First-principles data

K2CN2 in C2/m by r2SCAN -> bulk modulus 34 GPa
Zr2N2Te in I4/mmm by r2SCAN+rVV10 -> formation energy -1.63 eV per atom
monoclinic ZnAl₆GeP₈ in Cm, monoclinic by HSE06 -> calculated band gap with spin-orbit coupling 1.35 eV
TlCd2O2(BO3) in Pbam, (011) surface by r2SCAN -> surface energy 0.91 J/m²